Vac_Se in gallium selenide [P-6m2] (on the 2g position, fractional coordinates 0, 0, 0.35) was studied in HSE06, where its (−/0) level relative to the valence band maximum equals 1.22 eV, its (−/0) level's depth below the conduction band minimum equals 0.63 eV, its (2−/−) level relative to the valence band maximum equals 1.61 eV and its (2−/−) level's depth below the conduction band minimum equals 0.23 eV.
Within DD-RSH-CAM, Sn_In in In2SnO5 [Cmcm] is found to have a (0/+) level relative to the valence band maximum of 4.22 eV and a (0/+) level's depth below the conduction band minimum of 0.03 eV.
Within PBE0, the S_O–Cl_O pair in monoclinic gallium oxide (remark: Cl_O–S_O(+5) may not be converged) is found to have a (3+/5+) level relative to the valence band maximum of 1.35 eV.
Within HSE06, interstitial O in fergusonite LaNbO4 [C2/c] is found to have a (0/2+) level relative to the valence band maximum of 1.17 eV, a (0/2+) level's depth below the conduction band minimum of 4.20 eV, a (2−/0) level relative to the valence band maximum of 2.51 eV and a (2−/0) level's depth below the conduction band minimum of 2.85 eV.
Within PBE0, the Vac_In–Ga_Zn pair in IGZO [P2/m] (atomically ordered alloy) (remark: the host may rearrange around Ga_Zn–v_In(+1); Ga_Zn–v_In can rearrange into a lower defect) is found to have a (−/+) level relative to the valence band maximum of 1.38 eV.
Sc on Zr's site next to Si on Zr's site in monoclinic ZrO2 [P21/c] was studied in HSE06 (remark: some electrons of Sc_Zr–Si_Zr(-2) may be the host's own; some electrons of Sc_Zr–Si_Zr(-3) may be the host's own), where its (3−/2−) level relative to the valence band maximum equals 5.09 eV and its (3−/2−) level's depth below the conduction band minimum equals 0.12 eV.
Vac_S in La3MgAlS7 [P63] (Wyckoff site 6c, atomic coordinates 0.1, 0.58, 0.27) was studied in r2SCAN with HSE06 band edges, where its (0/2+) level relative to the valence band maximum equals 2.22 eV, its (0/2+) level's depth below the conduction band minimum equals 1.15 eV, its (−/0) level relative to the valence band maximum equals 3.30 eV and its (−/0) level's depth below the conduction band minimum equals 0.07 eV.
Within HSE06, Bi_i in BiScO4 [Cmmm] (remark: further charges may be stable) is found to have a (0/+) level relative to the valence band maximum of 1.74 eV and a (0/+) level's depth below the conduction band minimum of 0.01 eV.
Within r2SCAN with HSE06 band edges, Cl_O in YBS3O12 [C2/c] (8f site at (0.15, 0.15, 0.32)) (remark: further charges may be stable) is found to have a (−/+) level relative to the valence band maximum of 3.36 eV and a (−/+) level's depth below the conduction band minimum of 4.21 eV.
Vac_As in ordered In0.875Al0.125As [F-43m] (16e site (0.88, 0.88, 0.88)) was studied in r2SCAN+rVV10 with HSE06 band edges (remark: further charges may be stable), where its (0/+) level relative to the valence band maximum equals 0.69 eV and its (0/+) level's depth below the conduction band minimum equals 0.00 eV.
Within HSE06, O_i in SrCa2O3 [P-3m1] is found to have a (0/+) level relative to the valence band maximum of 0.27 eV, a (0/+) level's depth below the conduction band minimum of 4.74 eV, a (2−/0) level relative to the valence band maximum of 3.27 eV and a (2−/0) level's depth below the conduction band minimum of 1.73 eV.
Within HSE06, Mg on Ga's site in Pr4Ga2O9 [P21/c] (site 4e at 0.15 0.19 0.62) (remark: 4f levels left out) is found to have a (+/2+) level relative to the valence band maximum of 0.39 eV, a (+/2+) level's depth below the conduction band minimum of 4.76 eV, a (−/+) level relative to the valence band maximum of 0.97 eV and a (−/+) level's depth below the conduction band minimum of 4.18 eV.